Simulation summary

compound & symmetry & functional & remark & net moment [μB per atom] \\
\hline
Mn7TaO12 & Im-3 & DFT (r2SCAN) & the magnetic order is undecided & 0.00 \\
CsRbTeS$_2$ & No. 31 & r2SCAN+rVV10 & - & 0.00 \\
Ti$_6$TlPbN & No. 156 & DFT (LDA) & - & 0.00 \\
PbYCl$_5$ & No. 2 & r2SCAN+rVV10 & - & 0.00 \\
CsSn$_2$Cl$_5$ & No. 140 & DFT (r2SCAN) & - & 0.00 \\
Cs$_4$AuSbCl$_{10}$ & No. 65 & r2SCAN+rVV10 & - & 0.00 \\
TiReSi$_4$ & No. 180 & DFT (r2SCAN) & - & 0.00 \\
CsScSiO$_4$ & No. 216 & DFT (r2SCAN) & - & 0.00 \\
B2 RbH & - & DFT (r2SCAN) & - & 0.00 \\
Rb$_3$Cu$_3$P$_2$ & No. 166 & DFT (r2SCAN) & - & 0.00 \\
K$_2$CuNbS$_4$ & No. 70 & DFT (r2SCAN) & - & 0.00 \\
Sc3MgFe2Si4 & Cm & DFT (r2SCAN) & - & 0.02 \\
FeTiO$_3$ & No. 9 & r2SCANh & - & 0.00 \\
SrSm2BeO5 & I4/mcm & DFT (r2SCAN) & 4f moments left out & 0.00 \\
Cr3Si-type Nb$_3$Rh & - & DFT-PBE & - & 0.00 \\
CrF$_2$ & No. 12 & DFT-PBE & - & 1.33 \\
MnNi$_6$BeTe & No. 38 & r2SCAN+rVV10 & the magnetic order is undecided & 0.67 \\
Li$_3$NbS$_4$ & No. 217 & HSEsol & - & 0.00 \\
GdCoGa$_5$ & No. 123 & DFT (r2SCAN) & - & 0.00 \\
BiTaS2 & P-3m1 & r2SCAN+rVV10 & - & 0.00 \\
KNaS & No. 70 & HSEsol & - & 0.00 \\
Cu2ZnO4 & I41/amd & DFT (r2SCAN) & - & 0.00 \\
Sr$_6$Mn$_5$Re$_6$O$_{32}$ & No. 148 & r2SCAN+U & the magnetic order is undecided & 0.10 \\
NaRuF6 & F-43m & DFT (r2SCAN) & - & 0.00 \\
löllingite (FeAs$_2$) & - & DFT (r2SCAN) & - & 0.00 \\
Ca$_2$BeP$_2$ & No. 72 & DFT-PBE & - & 0.00 \\
Rb$_3$Mn$_2$As$_2$Cl & No. 63 & r2SCAN+rVV10 & - & 0.00 \\
NaCaF$_3$ & No. 194 & hybrid DFT (HSE06) & - & 0.00 \\
Gd$_6$C$_2$O$_5$ & No. 166 & DFT (r2SCAN) & the magnetic order is undecided & 0.00 \\
Sc2CoCuGa2 & P21/m & DFT-PBE & - & 0.00 \\
ScMn$_3$Co$_8$Si$_4$ & No. 221 & DFT (r2SCAN) & - & 1.00 \\
LuMnO3 & Pnma & DFT-PBE & - & 0.00 \\